Calculated properties

1. Mg2Cd2Hg2TeS5 (C2), -1.5% uniaxial strain along [010]: PBEsol (remark: without LO-TO splitting) maximum zone-center phonon frequency (no LO-TO splitting) 334 cm^-1
2. Sr2STe (P4/mmm), on the lattice of Ba2STe: r2SCAN (remark: without LO-TO splitting) maximum zone-center phonon frequency (no LO-TO splitting) 129 cm^-1